{"compound": "tetragonal Sc3CuAl2 intermetallic", "space_group": "P4/mmm", "method": "r2SCAN", "a-axis lattice constant [angstrom]": 3.222, "lattice constant c [angstrom]": 10.75, "ρ [g/cm³]": 3.756, "mean nearest-neighbour distance [angstrom]": 2.872}
{"compound": "Li2LaInTe4", "space_group": "P2/m", "method": "PBEsol", "isotropic shear modulus μ (Hill approximation) [GPa]": 17.71, "aggregate Young's modulus Y (VRH) [GPa]": 45.08, "ν_VRH": 0.273, "isotropic aggregate VP [km/s]": 3.150, "aggregate shear-wave velocity VS [km/s]": 1.760, "Debye temperature from elastic constants [K]": 191.6}